Calculated properties

- Au1 I2 In1 (C2/m, #12), +1% axial strain in the [100] direction: B1WC theoretical direct band gap 1.862 eV
- CoRhFeGa (Pmmm): DFT-LDA net magnetic moment μ 1.1 μB/atom
- As3 B3 Ga1 P1 (Cm, #8): GFN1-xTB (tight binding) GH 80.26 GPa, Hill-averaged Young's modulus 196.2 GPa, polycrystalline Poisson's ratio ν (Hill average) 0.222, calculated Vickers hardness (empirical relation) 12.12 GPa, aggregate compressional wave velocity VP 6.791 km/s, vt (polycrystal) 4.059 km/s
- C1 Hf2 Ti2 (P-3m1, #164): LAK cell volume per atom 18 Å³/atom
- Al1 Na1 P2 S6 (C2, #5): rVV10 theoretical E_gap 2.4 eV
- Nb3 O8 W1 (Pm-3m, #221): DFT (PBEsol) N(E) within ~0.4 eV of EF 1.040 states/eV per atom
- Cd1 Ni4 Sc1 (F-43m, #216), +1% axial strain in the [001] direction: MACE-MPA-0 (machine-learned potential) total energy per atom referenced to zero strain 0.613 meV/atom, σ_uniaxial (tensile > 0) 1.436 GPa
- Al1 Cl7 Se1 (P1, #1), P = 6 GPa: r2SCAN+D3(BJ) maximum first-shell Se–neighbour separation r_max 2.163 Å, volumetric strain -20.21 %
- Mg1 Pb3 S4 (P3m1, #156): PET-OMat-S (machine-learned potential) (remark: without LO-TO splitting) highest phonon wavenumber at q = 0 (without LO–TO splitting) 306 1/cm
- B3 Ni2 Pt1 (C2/m, #12): PBEsol+DMFT maximum dynamically screened moment of a d shell in the paramagnetic state 0.000 Bohr magnetons, largest instantaneous d-shell magnetic moment 1.045 Bohr magnetons, quasiparticle mass enhancement 1.137
- AuSb (I4/mmm): vdW-DF3-opt2 ΔEf 0.0 eV per atom
- Al4 Ta2 Ti1 (I4/mmm, #139): EAM (force field) C44 25.64 GPa, polycrystalline Poisson's ratio ν (Hill average) 0.405, aggregate compressional wave velocity VP 4.507 km/s, vt (polycrystal) 1.802 km/s, elastic Debye temperature θD 231.1 K
- O3-NaScO₂: DFT (PBEsol) (remark: without LO-TO splitting) highest phonon wavenumber at q = 0 (without LO–TO splitting) 528 1/cm
- Mo1 Pt2 (Immm, #71), -1% axial strain in the [100] direction: DFT (PBEsol) theoretical E_gap 0.0 eV
- otavite (CdCO3) (R-3c): M08-HX theoretical direct band gap 8.806 eV
- ordered ZnS₀.₆Se₀.₂Te₀.₂ (R3m, #160): r2SCAN meta-GGA ΔEf -0.8 eV per atom
- Cu2 P1 Se4 (I-42m, #121): r2SCAN+rVV10+SOC N(E) within ~0.2 eV of EF 0.784 states/eV per atom
- Al1 Ni2 Pd1 (P4/mmm, #123): r2SCAN+SOC theoretical E_gap 0.0 eV
- FeSi (Pm-3m), -2% biaxial strain in the (110) plane: HSE06 hybrid DFT total energy per atom referenced to zero strain 13.54 meV/atom, mean biaxial stress (tension positive) -11.55 GPa
- ordered Sr₀.₅Ca₀.₅RuSi₀.₂₅Ge₀.₇₅ (I4mm, #107), (001) in-plane biaxial strain of +2.4%: MACE-MPA-0 (machine-learned potential) (remark: without LO-TO splitting) highest phonon wavenumber at q = 0 (without LO–TO splitting) 318 1/cm
- Ge1 Pb5 Sn2 (Cmm2, #35), (001) in-plane biaxial strain of +2%: HSE06 hybrid DFT theoretical E_gap 0.0 eV
- Zr2MgAl (Cmmm): PET-OMAD-S (machine-learned potential) GH 32.41 GPa, Hill-averaged Young's modulus 85.68 GPa, polycrystalline Poisson's ratio ν (Hill average) 0.322, aggregate compressional wave velocity VP 5.030 km/s, vt (polycrystal) 2.578 km/s, elastic Debye temperature θD 317.2 K
- Cd3ZnS2Te2 (P3m1), at 1.5 GPa: r2SCAN meta-GGA theoretical direct band gap 0.573 eV
- Bi2 Cd1 K2 Rb2 (R-3m, #166): HSE06 hybrid DFT theoretical direct band gap 0.946 eV